DFT results

[HSE06 on r²SCAN geometries] amorphous InGaZnO4 quenched at 270 K/ps, O atom (bonded to 1 In and 3 Zn; to 2 In and 2 Zn without the defect; 3.21 Å from the defect) at an O vacancy holding two H (charge 0; as two H on metals; the missing O was bonded to 1 In, 1 Ga and 2 Zn; nearest metals Ga at 1.9 Å, Zn at 2.1 Å, Zn at 3.1 Å, In at 3.3 Å and In at 3.4 Å) (remark: such values missed their lab check; a learned potential made the glass; includes a lasting rearrangement of the glass): quadrupole coupling C_Q of ¹⁷O = 1.88 MHz
[r²SCAN with semicore states] amorphous indium zinc oxide with an atomic In:Zn ratio of 1:1, O atom (bonded to 2 In and 1 Zn at 1.98 to 2.16 Å), defect-free, quenched sample 2 (remark: such values missed their lab check; a learned potential made the glass): quadrupole coupling C_Q of ¹⁷O = 3.81 MHz
[HSE06 on r²SCAN geometries] a-InGaZnO (In:Ga:Zn = 1:2:1), O atom (bonded to 2 In and 1 Ga; 3.90 Å from the defect) at interstitial H (charge -1; as a hydroxyl; nearest metals Ga at 2.3 Å, Zn at 2.3 Å, In at 2.6 Å, Ga at 2.8 Å and Ga at 3.0 Å) (remark: such values missed their lab check; a learned potential made the glass; it may ionize in a larger cell; metals trap two of the electrons, and in HSE06 such forms are almost never as stable as charge +1): quadrupole coupling C_Q of ¹⁷O = 5.35 MHz
[DFT (r2SCAN)] a-InGaZnO (In:Ga:Zn = 3:1:1), O atom (bonded to 2 In and 1 Zn; to 3 In and 1 Zn without the defect; 2.57 Å from the defect) at an O vacancy holding one H (charge -1; as H on metal; the missing O was bonded to 2 In and 1 Ga; nearest metals Ga at 1.9 Å, In at 2.2 Å, In at 2.5 Å, In at 3.5 Å and In at 3.7 Å) (remark: such values missed their lab check; a learned potential made the glass; it may ionize in a larger cell; metals trap two of the electrons, and in HSE06 such forms are almost never as stable as charge +1): quadrupole coupling C_Q of ¹⁷O = 2.55 MHz, field-gradient asymmetry η = 0.29
[LAK on r²SCAN geometries] amorphous indium zinc oxide with an atomic In:Zn ratio of 5:1, O atom (bonded to 3 In; 2.92 Å from the defect) (the higher in coupling of 2 such) at interstitial H (charge -1; as H on metal; nearest metals In at 1.8 Å, In at 2.6 Å, In at 2.7 Å, In at 3.0 Å and In at 3.1 Å) (remark: such values missed their lab check; a learned potential made the glass; usually not the lowest form at this charge): quadrupole coupling C_Q of ¹⁷O = 4.27 MHz
[LAK on r²SCAN geometries] amorphous In-Zn oxide (In:Zn = 1:2), O atom (bonded to 1 In and 2 Zn; to 2 In and 2 Zn without the defect; 2.78 Å from the defect) at an O vacancy (charge +2; the missing O was bonded to 3 In and 2 Zn; nearest metals Zn at 2.2 Å, In at 2.4 Å, In at 2.4 Å, Zn at 2.4 Å and In at 2.6 Å) (remark: such values missed their lab check; a learned potential made the glass): quadrupole coupling C_Q of ¹⁷O = -2.39 MHz
[r²SCAN with semicore states] a-InGaZnO (In:Ga:Zn = 1:1:4), O atom (bonded to 4 Zn at 1.93 to 1.98 Å), defect-free, quenched sample 2 (remark: such values missed their lab check; a learned potential made the glass): quadrupole coupling C_Q of ¹⁷O = -2.28 MHz
[r²SCAN with semicore states] a-InGaZnO (In:Ga:Zn = 1:1:2), O atom (bonded to 1 In, 2 Ga and 1 Zn at 1.85 to 2.33 Å), defect-free, quenched sample 3 (remark: such values missed their lab check; a learned potential made the glass): quadrupole coupling C_Q of ¹⁷O = 3.36 MHz
[DFT (r2SCAN)] a-InGaZnO (In:Ga:Zn = 4:2:3), O atom (bonded to 1 In, 1 Ga and 1 Zn; to 1 In, 2 Ga and 1 Zn without the defect; 2.93 Å from the defect) at an O vacancy (charge +2; the missing O was bonded to 3 In and 1 Ga; nearest metals In at 2.0 Å, In at 2.4 Å, In at 2.7 Å, Ga at 2.9 Å and In at 3.2 Å) (remark: such values missed their lab check; a learned potential made the glass): quadrupole coupling C_Q of ¹⁷O = 6.70 MHz, field-gradient asymmetry η = 0.30
[LAK on r²SCAN geometries] a-InGaZnO (In:Ga:Zn = 2:3:1), O atom (bonded to 2 In and 1 Ga at 1.81 to 2.16 Å), defect-free, quenched sample 2 (remark: such values missed their lab check; a learned potential made the glass): quadrupole coupling C_Q of ¹⁷O = 3.80 MHz
[r²SCAN with semicore states] a-InGaZnO (In:Ga:Zn = 4:1:1), O atom (bonded to 2 In and 2 Zn at 1.94 to 2.19 Å), defect-free, quenched sample 2 (remark: such values missed their lab check; a learned potential made the glass): quadrupole coupling C_Q of ¹⁷O = -3.14 MHz
[HSE06 on r²SCAN geometries] a-InGaZnO (In:Ga:Zn = 5:1:6), O atom (bonded to 3 In and 2 Zn at 2.10 to 2.29 Å), defect-free, quenched sample 4 (remark: such values missed their lab check; a learned potential made the glass): quadrupole coupling C_Q of ¹⁷O = -1.55 MHz
[LAK on r²SCAN geometries] amorphous In-Ga-Zn oxide (In:Ga:Zn = 3:2:1), O atom (bonded to 2 Ga and 1 Zn; 2.47 Å from the defect) at interstitial H (charge -1; as H on metal; nearest metals Ga at 1.8 Å, In at 2.0 Å, Zn at 2.4 Å, In at 2.5 Å and Ga at 2.8 Å) (remark: such values missed their lab check; a learned potential made the glass; usually not the lowest form at this charge; includes a lasting rearrangement of the glass; the sign means little, as η is near 1): quadrupole coupling C_Q of ¹⁷O = -3.53 MHz
[DFT (r2SCAN)] amorphous In-Ga-Zn oxide (In:Ga:Zn = 5:1:3), O atom (bonded to 2 In and 2 Zn; 3.21 Å from the defect) at an O vacancy holding one H (charge -1; as H on metal; the missing O was bonded to 3 In and 1 Zn; nearest metals In at 1.9 Å, Zn at 2.3 Å, In at 2.3 Å, In at 2.5 Å and In at 3.7 Å) (remark: such values missed their lab check; a learned potential made the glass; it may ionize in a larger cell; metals trap two of the electrons, and in HSE06 such forms are almost never as stable as charge +1): quadrupole coupling C_Q of ¹⁷O = 2.43 MHz, field-gradient asymmetry η = 0.64
[HSE06 on r²SCAN geometries] a-InGaZnO (In:Ga:Zn = 3:1:2), O atom (bonded to 3 In and 1 Zn at 2.02 to 2.26 Å) (the 2nd highest in coupling of 3 such), defect-free, quenched sample 4 (remark: such values missed their lab check; a learned potential made the glass): quadrupole coupling C_Q of ¹⁷O = 1.31 MHz
[DFT (r2SCAN)] amorphous In-Ga-Zn oxide (In:Ga:Zn = 2:2:1), O atom (bonded to 2 In and 1 Ga; 2.88 Å from the defect) at interstitial H (charge +1; as a hydroxyl; nearest metals Ga at 2.4 Å, In at 2.5 Å, Ga at 2.7 Å, Ga at 2.8 Å and In at 3.2 Å) (remark: such values missed their lab check; a learned potential made the glass): quadrupole coupling C_Q of ¹⁷O = 5.30 MHz, field-gradient asymmetry η = 0.27
[LAK on r²SCAN geometries] amorphous indium gallium oxide with an atomic In:Ga ratio of 3:1, O atom (bonded to 4 In at 2.11 to 2.19 Å), defect-free, quenched sample 4 (remark: such values missed their lab check; a learned potential made the glass): quadrupole coupling C_Q of ¹⁷O = -1.12 MHz
[LAK on r²SCAN geometries] amorphous In-Zn oxide (In:Zn = 1:3), O atom (bonded to 1 In and 3 Zn; 2.49 Å from the defect) at interstitial H (charge -1; as H on metal; nearest metals Zn at 1.6 Å, Zn at 1.8 Å, In at 2.2 Å, Zn at 2.6 Å and Zn at 3.4 Å) (remark: such values missed their lab check; a learned potential made the glass; usually not the lowest form at this charge; includes a lasting rearrangement of the glass): quadrupole coupling C_Q of ¹⁷O = 2.57 MHz
[LAK on r²SCAN geometries] amorphous In-Zn oxide (In:Zn = 1:5), O atom (bonded to 1 In and 3 Zn; 3.46 Å from the defect) at an O vacancy holding one H (charge +1; as H on metal; the missing O was bonded to 4 Zn; nearest metals Zn at 2.0 Å, Zn at 2.1 Å, Zn at 2.2 Å, Zn at 2.6 Å and Zn at 3.6 Å) (remark: such values missed their lab check; a learned potential made the glass; includes a lasting rearrangement of the glass): quadrupole coupling C_Q of ¹⁷O = 5.21 MHz
[DFT (r2SCAN)] amorphous In-Ga-Zn oxide (In:Ga:Zn = 2:1:1), O atom (bonded to 3 In and 1 Zn; 3.74 Å from the defect) at interstitial H (charge -1; as a hydroxyl; nearest metals Ga at 2.3 Å, Ga at 2.4 Å, Zn at 2.6 Å, Zn at 2.6 Å and Zn at 2.6 Å) (remark: such values missed their lab check; a learned potential made the glass; it may ionize in a larger cell; metals trap two of the electrons, and in HSE06 such forms are almost never as stable as charge +1): quadrupole coupling C_Q of ¹⁷O = 2.78 MHz, field-gradient asymmetry η = 0.48
[HSE06 on r²SCAN geometries] amorphous gallium zinc oxide with an atomic Ga:Zn ratio of 1:2, O atom (bonded to 1 Ga and 3 Zn; 3.56 Å from the defect) at interstitial H (charge +1; as a hydroxyl; nearest metals Zn at 2.5 Å, Zn at 2.7 Å, Zn at 2.8 Å, Ga at 2.8 Å and Ga at 3.1 Å) (remark: such values missed their lab check; a learned potential made the glass; includes a lasting rearrangement of the glass): quadrupole coupling C_Q of ¹⁷O = 2.21 MHz
[HSE06 on r²SCAN geometries] a-InGaZnO (In:Ga:Zn = 1:3:6), O atom (bonded to 1 Ga and 3 Zn; 3.01 Å from the defect) at an O vacancy holding one H (charge +1; as H on metal; the missing O was bonded to 1 In, 1 Ga and 1 Zn; nearest metals Ga at 2.0 Å, Zn at 2.3 Å, In at 2.7 Å, Zn at 3.3 Å and Zn at 3.5 Å) (remark: such values missed their lab check; a learned potential made the glass; includes a lasting rearrangement of the glass): quadrupole coupling C_Q of ¹⁷O = -1.57 MHz
[HSE06 on r²SCAN geometries] amorphous gallium zinc oxide with an atomic Ga:Zn ratio of 5:1, O atom (bonded to 2 Ga and 1 Zn; 3.52 Å from the defect) at interstitial H (charge -1; as a hydroxyl; nearest metals Ga at 2.3 Å, Zn at 2.4 Å, Ga at 2.5 Å, Ga at 2.6 Å and Ga at 2.7 Å) (remark: such values missed their lab check; a learned potential made the glass; metals trap two of the electrons, and in HSE06 such forms are almost never as stable as charge +1; includes a lasting rearrangement of the glass): quadrupole coupling C_Q of ¹⁷O = 4.62 MHz
[HSE06 on r²SCAN geometries] amorphous Ga-Zn oxide (Ga:Zn = 2:1), O atom (bonded to 2 Ga and 1 Zn; 3.08 Å from the defect) at interstitial H (charge -1; as H on metal; nearest metals Ga at 1.7 Å, Ga at 1.8 Å, Ga at 3.2 Å, Ga at 3.3 Å and Ga at 3.6 Å) (remark: such values missed their lab check; a learned potential made the glass; usually not the lowest form at this charge; includes a lasting rearrangement of the glass): quadrupole coupling C_Q of ¹⁷O = -5.31 MHz
[LAK on r²SCAN geometries] amorphous indium gallium oxide with an atomic In:Ga ratio of 1:5, O atom (bonded to 3 Ga; 3.83 Å from the defect) at interstitial H (charge -1; as a hydroxyl; nearest metals Ga at 2.4 Å, Ga at 2.7 Å, In at 2.7 Å, Ga at 2.9 Å and Ga at 3.6 Å) (remark: such values missed their lab check; a learned potential made the glass; metals trap two of the electrons, and in HSE06 such forms are almost never as stable as charge +1; includes a lasting rearrangement of the glass): quadrupole coupling C_Q of ¹⁷O = 5.22 MHz
[DFT (r2SCAN)] In2O3 with an amorphous structure, O atom (bonded to 3 In at 2.06 to 2.23 Å), defect-free, quenched sample 4 (remark: such values missed their lab check; a learned potential made the glass): quadrupole coupling C_Q of ¹⁷O = 5.57 MHz, field-gradient asymmetry η = 0.59